r²SCAN run on W (bcc) sigma-5 (210)[001] symmetric tilt boundary containing N, 1 solute atom per 0.90 nm² (remark: this method missed its lab check) finished: segregation energy at the most stable site, relative to an interstitial site in bulk W (negative = favorable segregation) = -2.95 eV
HSE06-D3(BJ)//r2SCAN+rVV10 run on Si(100)-2×1 with the dangling bond of every dimer atom saturated by one Cl, etch step Cl2(g) → Cl (on the site's neighbour Si) + Cl (on the site's own Si), with the surface's Si-Si (the named bond) parted (the first reaction of Cl2 near the Si-Si dimer bond of (*O)(*Si)(*SiCl)SiCl; O inserted in one of its back bonds), 1.18 nm² supercell (remark: not checked against measurements) finished: reactant adsorption energy (negative if bound) = -0.21 eV, product energy relative to the separated reactants = -2.28 eV
rev-vdW-DF2 run on AlH2I on Al-terminated Al3Ti(110) (remark: this method missed its lab check on binding energies) finished: adsorption free energy in the harmonic approximation at 200 °C and 10 Pa = -0.72 eV, adsorption free energy in the harmonic approximation at 300 °C and 10 Pa = -0.45 eV, adsorption free energy in the harmonic approximation at 400 °C and 10 Pa = -0.18 eV
ωB97M-V/SMD//B3LYP-D4 run on second intermediate of Sn-O bond breaking in the aqueous etching of SnO2 by HF (modeled with the Sn(OH)3-OSn(OH)3 cluster), no further explicit waters, etchant at 1 mol/L, a path on which the metal first binds the new group; at this point: with the bond whole and a new group other than water on the metal finished: bond order (Wiberg) of the Sn–O linkage to the departing fragment = 0.33, intrinsic atomic orbital (IAO) charge on the Sn center = 2.04 e, partial charge on the leaving oxygen from intrinsic atomic orbital analysis = -0.85 e, Wiberg index of the Sn–F bond just formed = 0.48